Computed values

[OFR2] palladium tin telluride (Pd5SnTe2) in I4/mmm, -2% biaxial strain in the (001) plane: N(E) within ~0.2 eV of E_F = 0.314 states/eV per atom
[PET-OMat-S (machine-learned potential)] Mo4CrMn3 intermetallic in P4/mmm: E_f = 0.10 eV per atom